Simulation summary

When a-La2O3–SiO2 (68.1 mol% La2O3, 31.9 mol% SiO2) is calculated with r2SCAN (remark: a learned potential made the glass), the static relative permittivity εr is 22.121.
We ran r2SCAN on a-Ge27Te31Se20S22 (at.%) (remark: a learned potential made the glass) and found that its static relative permittivity εr is 11.614.
When a-Zr0.92Al0.08O0.96N0.67 is calculated with r2SCAN (remark: a learned potential made the glass), the static relative permittivity εr is 27.555.
We ran r2SCAN on a-H24N39Si37 (ρ = 2.802 g/cm³) (remark: a learned potential made the glass) and found that its static relative permittivity εr is 8.007.